DFT results

Ga3SiCN3 in Pmn21, orthorhombic by G0W0 with spin-orbit coupling → calculated bandgap energy 3.79 eV
Rb2(SH)I in P21/m, monoclinic by r2SCAN+rVV10 → calculated bandgap energy 3.91 eV